Simulation summary

the gas-phase protolysis Nb((CH3)3CN)(N(CH3)2)3 + CH3OH → Nb((CH3)3CN)(N(CH3)2)2(CH3O) + HN(CH3)2 by transition-state theory with Eckart tunneling on PBE0-D3(BJ)//ωB97X-D3(BJ) (remark: the same calculation in ωB97M-V missed its lab check on rates; overstated, as the saddle lies below the reactants) → base-10 logarithm of the limiting high-pressure rate constant k∞ in cm³ molecule⁻¹ s⁻¹ at 100 °C -11.8, base-10 logarithm of the limiting high-pressure rate constant k∞ in cm³ molecule⁻¹ s⁻¹ at 200 °C -12.5, base-10 logarithm of the limiting high-pressure rate constant k∞ in cm³ molecule⁻¹ s⁻¹ at 300 °C -12.8, base-10 logarithm of the limiting high-pressure rate constant k∞ in cm³ molecule⁻¹ s⁻¹ at 400 °C -13.1
Ru (space group P63/mmc), complex of an interstitial H atom and a substitutional S_Ru defect, 96-atom host supercell by r²SCAN (remark: not checked against measurements) → Eb of the most stable configuration found (Eb > 0 for attraction) 0.255 eV